Calculated properties

formula  symmetry  functional  D(E) averaged from about 0.4 eV below to about 0.4 eV above E_F [states/eV per atom]
Ba3CaSi2O9  P-3m1, trigonal  BEEF-vdW  0.638
SrPtPb  P2_13, cubic  r²SCAN  0.481